Calculated properties

Fe6Ga(0001) [R-3m] (17.1 Å film) was studied in PBEsol, where its vacuum work function equals 4.08 eV.
Within HSE12s, TiS2I2 [C2/m] is found to have a calculated bandgap of 1.66 eV.
Within vdW-DF3-opt2, the (100) surface of Ir4Ni [I4/m] (6.0 Å film) is found to have a vacuum work function of 5.21 eV.
Within WC, Zn_{i}× in Sc3Co2Zn3 [P-62m] (24-atom cell) is found to have a density of electronic states g(E) within roughly 0.4 eV on either side of the Fermi level of 0.754 states/eV per atom.